Calculated properties

DFT-r2SCAN predicts that Al (space group No. 225) (triaxial tension, σ1 = σ2 = σ3) has a ΔV/V0 at an average linear strain of 0.8% of 2.4 %, a ΔV/V0 at an average linear strain of 2% of 6.1 %, a ΔV/V0 at an average linear strain of 4% of 12.5 %, a ΔV/V0 at an average linear strain of 6% of 19.1 %, a ΔV/V0 at an average linear strain of 8% of 26.0 % and a ΔV/V0 at an average linear strain of 10% of 33.1 %.
DFT-r2SCAN gives an ordered alloy with Ga on 1 of 2 Al sites in AlN (space group P63mc) (wurtzite structure, neutral AlGaN2 cell of symmetry P3m1, Ga fills whole (0001) planes, in shear on (10-10) along [-12-10], other stresses relaxed) a relative volume change at 21% shear strain of -1.6 %, a relative volume change at 24.5% shear strain of -2.4 %, a relative volume change at 28% shear strain of -3.3 % and a relative volume change at 31.5% shear strain of -4.7 %.
DFT-r2SCAN gives TiN (space group No. 225) ((001)[100] shear loading, all other σij = 0) a relative volume change at 1.4% shear strain of 0.0 %, a relative volume change at 3.5% shear strain of 0.0 %, a relative volume change at 7% shear strain of 0.0 %, a relative volume change at 10.5% shear strain of 0.0 %, a relative volume change at 14% shear strain of 0.1 % and a relative volume change at 17.5% shear strain of 0.3 %.
DFT-r2SCAN gives TiSi₂ (space group No. 70) (C54, b < a < c, uniaxial strain ⊥ (100), transverse lattice vectors fixed) a volume change at 12% tensile strain of 12.0 % and a volume change at 15% tensile strain of 15.0 %.
DFT-r2SCAN gives an ordered alloy with indium at a site fraction x = 1/2 on the gallium sublattice of GaN (space group No. 186) (wurtzite, charge-neutral GaInN₂ cell, space group P3m1, In occupying entire (0001) planes, (101̄0)[1̄21̄0] shear with all other stress components relaxed) a relative volume change at 21% shear strain of -1.4 %, a relative volume change at 24.5% shear strain of -2.1 %, a relative volume change at 28% shear strain of -3.0 % and a relative volume change at 31.5% shear strain of -4.1 %.
DFT-r2SCAN predicts that Ta (space group Im-3m) (in shear on (112) along [-1-11], other stresses relaxed) has a relative volume change at 1.4% shear strain of 0.0 %, a relative volume change at 3.5% shear strain of 0.0 %, a relative volume change at 7% shear strain of 0.2 %, a relative volume change at 10.5% shear strain of 0.3 % and a relative volume change at 14% shear strain of 0.5 %.
DFT-r2SCAN predicts that ZrB2 (space group P6/mmm) (AlB2-type structure, in shear on (10-10) along [-12-10], other stresses relaxed) has a relative volume change at 1.4% shear strain of 0.0 %, a relative volume change at 3.5% shear strain of 0.1 %, a relative volume change at 7% shear strain of 0.4 %, a relative volume change at 10.5% shear strain of 0.8 %, a relative volume change at 14% shear strain of 1.6 % and a relative volume change at 17.5% shear strain of 2.8 %.
DFT-r2SCAN gives C (space group No. 227) (pulled along [100] under a steady isostatic pressure of 8 GPa, otherwise free to deform, stress and strain zeroed after pressurization) a volume change at 15% tensile strain of 13.8 %, a volume change at 17.5% tensile strain of 16.5 %, a volume change at 20% tensile strain of 19.5 %, a volume change at 22.5% tensile strain of 22.6 %, a volume change at 25% tensile strain of 25.7 % and a volume change at 27.5% tensile strain of 29.0 %.
DFT-r2SCAN predicts that Ga₂O₃ (space group No. 12) (β-Ga2O3 structure type with b < c < a and β = 104°, under (100) biaxial tension, equal in-plane strains, zero out-of-plane normal stress) has a change in volume when biaxially strained by 0.8% of 0.6 %, a change in volume when biaxially strained by 2% of 1.6 %, a change in volume when biaxially strained by 4% of 3.1 % and a change in volume when biaxially strained by 6% of 4.6 %.
DFT-r2SCAN predicts that an ordered alloy with germanium at a site fraction x = 1/16 on the silicon sublattice of Si (space group No. 227) (neutral Si₁₅Ge supercell, space group F4̄3m, uniaxial tension along [111], all other stress components relaxed) has a volume change at 1% tensile strain of 0.7 %, a volume change at 2.5% tensile strain of 1.7 %, a volume change at 5% tensile strain of 3.5 %, a volume change at 7.5% tensile strain of 5.4 %, a volume change at 10% tensile strain of 7.4 % and a volume change at 12.5% tensile strain of 9.5 %.
DFT-r2SCAN predicts that Cu (space group No. 225) (under [111] uniaxial tensile stress) (remark: past the first instability in r2SCAN) has a volume change at 12.5% tensile strain of 7.8 %, a volume change at 15% tensile strain of 9.6 %, a volume change at 17.5% tensile strain of 11.4 %, a volume change at 18.1% tensile strain of 11.9 %, a volume change at 18.8% tensile strain of 12.3 % and a volume change at 20% tensile strain of 13.3 %.
DFT-r2SCAN gives an ordered alloy with titanium at a site fraction x = 1/16 on the germanium sublattice of Ge (space group No. 227) (neutral Ge₁₅Ti supercell, space group F4̄3m, uniaxial tension along [111], all other stress components relaxed) a volume change at 15% tensile strain of 9.3 %, a volume change at 17.5% tensile strain of 10.6 %, a volume change at 18.6% tensile strain of 11.2 % and a volume change at 20% tensile strain of 12.0 %.
DFT-r2SCAN predicts that WSi2 (space group I4/mmm) (C11b structure, under a constant hydrostatic tension of 2 GPa, in shear on (110) along [1-11], other stresses relaxed, stress and strain counted from the hydrostatic state) has a relative volume change at 1.4% shear strain of 0.0 %, a relative volume change at 3.5% shear strain of 0.1 %, a relative volume change at 7% shear strain of 0.3 %, a relative volume change at 10.5% shear strain of 0.7 %, a relative volume change at 14% shear strain of 1.3 % and a relative volume change at 17.5% shear strain of 2.0 %.
DFT-r2SCAN predicts that BaTiO₃ (space group No. 99) (tetragonal perovskite structure, in tension along [100], other stresses relaxed) (remark: in r2SCAN the structure is unstable, or nearly so, even before it's strained) has a volume change at 1% tensile strain of 0.2 %, a volume change at 2.5% tensile strain of 0.7 %, a volume change at 5% tensile strain of 1.6 %, a volume change at 7.5% tensile strain of 2.8 %, a volume change at 10% tensile strain of 4.2 % and a volume change at 12.5% tensile strain of 5.6 %.
DFT-r2SCAN gives Ru (space group P63/mmc) (in hydrostatic tension) a ΔV/V0 at an average linear strain of 0.8% of 2.4 %, a ΔV/V0 at an average linear strain of 2% of 6.1 %, a ΔV/V0 at an average linear strain of 4% of 12.5 %, a ΔV/V0 at an average linear strain of 6% of 19.1 % and a ΔV/V0 at an average linear strain of 8% of 26.0 %.
DFT-r2SCAN predicts that W (space group No. 229) ((112)[111̄] shear loading, all other σij = 0) (remark: past the first instability in r2SCAN) has a relative volume change at 31.5% shear strain of 3.9 %, a relative volume change at 35% shear strain of 4.6 %, a relative volume change at 38.5% shear strain of 5.3 % and a relative volume change at 42% shear strain of 6.0 %.